Q: What does DFT-r2SCAN give for RbBiMo2O8 (space group #164)?
A: The K_0 is 26 GPa.

Task: estimate the DFT-r2SCAN result for BaGe2As2 (space group P42mc).
Answer: K_0 49 GPa

Q: What does r2SCAN+rVV10 give for (ClF4)(BF4) (space group Amm2)?
A: The K_0 is 20 GPa.

Q: What does DFT-r2SCAN give for InAlO2 (space group #227)?
A: The K_0 is 106 GPa.

Task: estimate the r2SCAN+rVV10 result for Se9S (space group #152).
Answer: K_0 20 GPa

Task: estimate the DFT-r2SCAN result for LuY2Ga3O9 (space group #185).
Answer: K_0 178 GPa

Task: estimate the DFT-PBEsol result for ScBr3 (space group R-3c).
Answer: K_0 23 GPa

Task: estimate the DFT-r2SCAN result for Ta3Nb (space group #223).
Answer: K_0 194 GPa